1. dolomite-type B2MgO6Sn: r²SCAN formation energy per atom -2.5 eV atom⁻¹
2. orthorhombic BaBr3Na [Pnma, No. 62]: r²SCAN cell volume per atom 32 Å^3/atom
3. ZrAs [Fm-3m]: r²SCAN magnetization M 0.0 μB per atom
4. monoclinic Bi9Sm [P2/m, No. 10], spin polarisation off: r²SCAN+rVV10 formation energy per atom -0.2 eV atom⁻¹
5. rhombohedral InLaSe5Sn3(0001) slab [R3m, No. 160]: r²SCAN specific surface energy 0.1 J/m²
6. trigonal MgS6Sc5 [P-3m1, No. 164], spin-orbit: if heavy: anisotropic Eliashberg theory in r²SCAN anisotropic Eliashberg Tc with the r2SCAN functional (incl. SOC correction, if any) 6.0 K
7. monoclinic As9Si13 [P2/m, No. 10], temperature: 300: Boltzmann equation in r²SCAN average frequency-normalised phonon broadening at room temperature at the r2SCAN level 0.3 %, off-diagonal fraction κ_OD/κ_L at room temperature (BTE, r2SCAN) 0.78 %
8. trigonal Ge7Mg2Ni9 [P-3m1, No. 164]: GGA-PBEsol cell volume per atom 14 Å^3/atom